Simulation summary

- OsOCl2 (space group Immm), F substituting for O, 1 in 9: mBEEF (remark: doubtful: it includes the strain energy of another functional's geometry) substitution energy 0.05 eV
- Mg13Ag2 (space group P-1), Li substituting for Ag, 1 in 6: DFT (PBEsol) substitution energy 0.29 eV
- MoP2 (space group Cmc21), Br substituting for P (4-fold site), 1 in 24: PET-OMat-S (machine-learned potential) substitution energy 2.24 eV
- Ga2S2Te (space group I41md, tetragonal), chlorine at the tellurium position, 1 of 6 replaced: r2SCAN meta-GGA substitution energy 0.42 eV
- Zn2GeSiAs4 (space group I-42m, tetragonal), aluminum at the silicon position, 1 of 4 replaced: r²SCAN+SOC substitution energy -0.58 eV
- Al3Ti4 (space group Cmmm, orthorhombic), silicon at the aluminum position, 1 of 12 replaced: DFT (PBEsol) substitution energy -0.74 eV
- NbRh5Si (space group P4/mmm), Ir substituting for Rh (11-fold site), 1 in 20: MACE-MPA-0 (machine-learned potential) substitution energy 0.09 eV
- orthorhombic barium metasilicate, chromium at the silicon position, 1 of 8 replaced: r2SCAN meta-GGA substitution energy 3.21 eV
- In2Pt3 (space group P63/mmc, hexagonal), gallium at the indium position (site 2 of 3), 1 of 16 replaced: r2SCAN meta-GGA substitution energy -0.04 eV
- L12 Ni3Fe (space group Pm-3m), Mn substituting for Ni, 1 in 24: r²SCAN+rVV10 substitution energy 0.16 eV
- Ba3Au8Sn3 (space group P-1), Al substituting for Sn (5-fold site), 1 in 6: r2SCAN meta-GGA substitution energy -0.23 eV
- NiCo2FeB4 (space group Pm, monoclinic), ruthenium at the iron position, 1 of 4 replaced: SevenNet-l3i5 (machine-learned potential) substitution energy 0.70 eV
- Zn2Au3Ti (space group P4/mmm, tetragonal), copper at the zinc position, 1 of 8 replaced: r²SCAN+D3(BJ)-ATM substitution energy 0.35 eV
- TiHf4CN4 (space group I4/m, tetragonal), arsenic at the nitrogen position, 1 of 16 replaced: WC (remark: doubtful: it includes the strain energy of another functional's geometry) substitution energy 5.69 eV
- Ca3ZnN (space group Pm-3m), As substituting for N, 1 in 8: DFT (PBEsol) (remark: doubtful) substitution energy 1.15 eV
- chalcopyrite CdGeP2 (space group I-42d), Rh substituting for Cd, 1 in 8: DFT (PBEsol) (remark: doubtful: it includes the strain energy of another functional's geometry) substitution energy 0.11 eV